dielectric-dependent r2SCAN hybrid on r2SCAN geometries predicts that interstitial Fe at the Lomer edge dislocation in Si (Fd-3m) (Burgers vector 1/2⟨110⟩, line along ⟨110⟩, glide plane (001), core structure: 5/7 ring, one defect per 15.4 Å of line) (remark: the same calculation in r2SCAN missed its lab check; the crystal between the cell's cores is strongly sheared) has a binding energy to the dislocation in charge state +1 (positive = attractive) of 0.24 eV.